Calculated properties

DFT-r2SCAN run on monoclinic BaMgTe3 (P21/c) finished: E_f = -1.20 eV atom⁻¹
DFT-r2SCAN run on orthorhombic ordered CrSn0.5Ge0.5 (Pmma) finished: largest atomic magnetic moment = 2.90 μB, magnetization = 0.00 T, modulus of the electron spin polarization P(E_F) = 0.00 %